- the reaction Hf(N(CH3)2)(NH)* + H* → Hf(NH)* + HN(CH3)2* on Hf/N-terminated HfN(100): optB88-vdW//rev-vdW-DF2 (remark: this method puts whole depositions too far uphill; the program warned about an electronic state) reaction energy with each species adsorbed separately 1.65 eV
- bcc W(110)/S/bcc W(110) junction with 3.5 S atoms per nm², listed from the bottom up, close-packed rows parallel: LAK + Landauer transport (remark: the same calculation in r2SCAN missed its lab check on sharp joins of pure metals; an idealized interface) RA 0.649 fΩ m², ⟨R⟩, average electron reflection probability 31.1 %, specific Landauer conductance (per unit area) 0.4797 ×10¹⁵ S/m²
- isolated neutral B–Cd atom pair, lowest electronic state found, spin-unrestricted: scalar-relativistic LDA (remark: unlike r2SCAN's) net number of unpaired spins at a separation of 1.5 Å 1, net number of unpaired spins at a separation of 1.6 Å 1
- gaseous ZrCl3(acac)⁺, doublet, cation of: (acetylacetonato)trichlorozirconium: ωB97X-D3(BJ) largest Cl–Zr–O bond angle 160 °, bond angle ∠(O–Zr–O) 73 °